Calculated properties

HfZrPdS6 in P1 / HSE06 (remark: doubtful: it includes the strain energy of another functional's geometry) / enthalpy of mixing ΔH$_{mix}$ from the P-1 end members Zr$_{2}$PdS$_{6}$ and Hf$_{2}$PdS$_{6}$ -0.718 meV atom⁻¹